Calculated properties

According to r2SCAN+rVV10, H-covered Ru(10-10) at a coverage of 26.2 H atoms/nm², starting from the clean surface (cell area 0.92 nm²) (remark: from a provisional projection; r2SCAN+rVV10's magnetism here may be an artefact) has a mean H-Ru ICOHP (added H bonded to 1 Ru) of -3.20 eV and a mean H-Ru bond order ICOBI (added H bonded to 1 Ru) of 0.60.